Calculations on the reaction SnH2* → Sn* + H2(g) (elimination from an adsorbed fragment; the group's H leaves with one of its own H atoms) bridging neighbouring atoms of two dimers in one row (Ge and Ge) on otherwise bare Ge(001)-(2×1) (cell cross-section 2.56 nm² parallel to the surface) with r2SCAN+rVV10 (remark: the surface rearranged as it relaxed) yield a TS distance between the two H atoms that become bonded of 1.12 Å, a TS bond length of the shorter of the two Sn–H bonds that are cleaved of 1.90 Å, a TS bond length of the longer of the two Sn–H bonds that are cleaved of 2.04 Å and a lower bound on ν‡ (imaginary mode, absolute value) of 1113 cm^-1.